DFT results

According to RPBE + Boltzmann transport, CaAu2 (Imma) (remark: the same calculation in r2SCAN missed its lab check) has a phonon-limited electrical resistivity along a at 295 K of 11.9 μΩ-cm, a phonon-limited electrical resistivity along b at 295 K of 24.3 μΩ-cm, a phonon-limited electrical resistivity along c at 295 K of 14.6 μΩ-cm and a direction-averaged phonon-limited resistivity at 295 K of 15.4 μΩ-cm.